First-principles data

Task: estimate the r2SCAN result for AlBiO3 [C2/m] (-2% biaxial strain in the (001) plane).
Answer: largest Al–ligand distance in the first coordination shell 1.938 Å and εzz (z normal to the (001) plane) 2.270 %

Q: What does r2SCAN give for Hf7AlC2N2 [Pmm2, No. 25] ((001) in-plane biaxial strain of -1.5%)?
A: The largest Al–ligand distance in the first coordination shell is 2.076 Å and the εzz (z normal to the (001) plane) is 0.995 %.

Task: estimate the HSE06 result for InAl5As5Sb [Cm, No. 8] (uniaxial [010] strain of +1.6%).
Answer: largest Al–ligand distance in the first coordination shell 2.649 Å and average lateral strain -0.397 %

Task: estimate the r2SCAN result for Ti6W5Al [Immm, No. 71] (uniaxial [100] strain of +3%).
Answer: largest Al–ligand distance in the first coordination shell 3.224 Å and average lateral strain -0.943 %

Task: estimate the r2SCAN result for NiPtCuAl3 [Pmm2, No. 25].
Answer: largest Al–ligand distance in the first coordination shell 2.979 Å

Task: estimate the r2SCAN result for Ta16AlGa [C2/m, No. 12] (at a pressure of 2.5 GPa).
Answer: largest Al–ligand distance in the first coordination shell 3.400 Å and volumetric strain -1.244 %

Task: estimate the r2SCAN result for Al2B3As3Sb2 [Imm2, No. 44] (uniaxial [010] strain of +2%).
Answer: largest Al–ligand distance in the first coordination shell 2.582 Å and average lateral strain -0.467 %

Q: What does r2SCAN give for Ti2Nb4Mo8AlAg [C2/m, No. 12] (uniaxial [100] strain of +0.8%)?
A: The largest Al–ligand distance in the first coordination shell is 2.773 Å and the average lateral strain is -0.243 %.

Q: What does PBEsol give for Ce2Ru2Al2C [C2/m, No. 12] (uniaxial [100] strain of -0.5%)?
A: The largest Al–ligand distance in the first coordination shell is 2.741 Å and the average lateral strain is 0.151 %.

Task: estimate the HSE06 result for Cd2Al2SiGeO8F2 [C2] (-1.6% uniaxial strain along [010]).
Answer: largest Al–ligand distance in the first coordination shell 1.894 Å and average lateral strain 0.582 %

Task: estimate the r2SCAN result for IrCoRhAl4 [Amm2] (+1% biaxial strain in the (001) plane).
Answer: largest Al–ligand distance in the first coordination shell 3.102 Å and εzz (z normal to the (001) plane) -0.590 %

Task: estimate the r2SCAN+D3(BJ) result for Al6Te7Se [Pm, No. 6] (at a pressure of 2 GPa).
Answer: largest Al–ligand distance in the first coordination shell 3.136 Å and volumetric strain -5.849 %

Task: estimate the PBEsol result for Fe3Al2 [Fdd2, No. 43].
Answer: largest Al–ligand distance in the first coordination shell 3.015 Å

Task: estimate the HSE06 result for CdAl2O4 [Imma, No. 74] ((001) in-plane biaxial strain of +3%).
Answer: largest Al–ligand distance in the first coordination shell 2.104 Å and εzz (z normal to the (001) plane) -2.631 %

Task: estimate the rVV10 result for C6H8Al2O4 [P-1, No. 2] (at a pressure of 1.5 GPa).
Answer: largest Al–ligand distance in the first coordination shell 1.944 Å and volumetric strain -6.525 %

Task: estimate the r2SCAN result for TiNbAl6 [Cmme, No. 67] (at a pressure of 2 GPa).
Answer: largest Al–ligand distance in the first coordination shell 2.868 Å and volumetric strain -1.526 %

Task: estimate the r2SCAN+rVV10 result for AlBN2 [Pmm2, No. 25].
Answer: largest Al–ligand distance in the first coordination shell 1.808 Å

Task: estimate the HSE06 result for Ga4AlAs3Sb2 [Imm2, No. 44] (at a pressure of 0.5 GPa).
Answer: largest Al–ligand distance in the first coordination shell 2.479 Å and volumetric strain -0.708 %

Task: estimate the r2SCAN result for CoNiCu4Al4 [Cm, No. 8] (at a pressure of 1.5 GPa).
Answer: largest Al–ligand distance in the first coordination shell 3.015 Å and volumetric strain -1.062 %

Task: estimate the PBEsol result for Mn2AlB2 MAB phase ((100) in-plane biaxial strain of +2.4%).
Answer: largest Al–ligand distance in the first coordination shell 2.311 Å and εzz (z normal to the (100) plane) -1.538 %

Task: estimate the PBEsol result for AlNbO4 [P21212, No. 18] ((100) in-plane biaxial strain of -0.5%).
Answer: largest Al–ligand distance in the first coordination shell 1.989 Å and εzz (z normal to the (100) plane) 0.533 %

Task: estimate the PBEsol result for Mg12Ag2AlGa [Cmmm, No. 65].
Answer: largest Al–ligand distance in the first coordination shell 3.211 Å

Task: estimate the PBEsol result for InAl3N4 [Pm] (+3% biaxial strain in the (001) plane).
Answer: largest Al–ligand distance in the first coordination shell 1.986 Å and εzz (z normal to the (001) plane) -2.004 %

Q: What does r2SCAN give for Ni4Ru3Al [Pmmm, No. 47] ((001) in-plane biaxial strain of -0.75%)?
A: The largest Al–ligand distance in the first coordination shell is 2.586 Å and the εzz (z normal to the (001) plane) is 0.897 %.